Simulation summary

Task: estimate the vdW-DF3-opt1 result for the V_P× defect (site 6 of 7) in Ta₃Nb₂Mo₂P₇ (space group No. 156) (42-atom host supercell, chemical potentials taken from the elemental phases) (remark: doubtful: it includes the strain energy of another functional's geometry).
Answer: formation enthalpy 4.4 eV

Task: estimate the r²SCAN+SOC result for the V_Hf× defect in HfTi₂Ge₂ (space group No. 127) (30-atom host supercell, chemical potentials taken from the elemental phases).
Answer: formation enthalpy 3.1 eV